MgH4As2O8 (space group No. 2) was studied in PBE, where its calculated density equals 2.739 g/cc, its average nearest-neighbour interatomic distance equals 1.349 Å, its lattice constant a equals 5.536 Å, its lattice parameter b equals 8.446 Å, its cell parameter along the c axis equals 9.086 Å and its average Mg-site bond length (8 nearest neighbors) equals 2.497 Å.
NaIO2Br2 (space group Cmcm) was studied in LDA (remark: doubtful: it includes the strain energy of another functional's geometry), where its enthalpy of formation equals -0.9 eV per atom.